DFT results

## MoTaSn15Zr7O48 [P1], (-111) surface plane
r2SCAN results
surface energy σ: 1.21 J/m^2

## Al2F7 [R3m], (11-20) surface plane
r2SCAN results
surface energy σ: 0.94 J/m^2

## LaRhZnSi2 [I-4m2]
r2SCAN results
calculated Eg: 0.00 eV

## Hf6Sc2RbCsN10 [Pm]
r2SCAN results
cell volume per atom: 13.5 Å³ per atom

## IrAlO4 [Cmmm]
HSE06 results
cell volume per atom: 9.8 Å³ per atom

## Zr2MgN [P63/mmc]
r2SCAN results
modulus of rigidity (G): 70 GPa
Young's modulus: 172 GPa

## PdZr8P4Se8 [R3m]
r2SCAN results
E_form: -1.46 eV per atom

## PtGe2O6 [Pbcn], (110) surface
r2SCAN results
surface energy σ: 1.63 J/m^2

## Al4ZnNb10 [I4/m]
r2SCAN results
calculated Eg: 0.00 eV

## Li18Cd11Sn9SbHS39 [P1], neutral Cd vacancy, Cd-rich
r2SCAN results
defect formation energy: 0.45 eV

## Ca4Ta2O9 [P3c1]
r2SCAN results
net spin moment: 0.00 μ_B/atom

## Sn2BF7 [Pnma]
TASK results
calculated difference between the minimum direct gap and the fundamental gap with the TASK functional: 0.00 eV

## AgHIF [Cmc21]
HSE06 results
calculated Eg: 2.96 eV

## AlInS2 [I4/mcm]
r2SCAN+rVV10 results
cell volume per atom: 22.7 Å³ per atom

## TaZr2C2 [C2/c], (11-1) surface plane
r2SCAN results
surface energy σ: 2.36 J/m^2

## Ag2BaGeS4 [P3121], (01-14) surface plane
r2SCAN+rVV10 results
surface energy σ: 0.58 J/m^2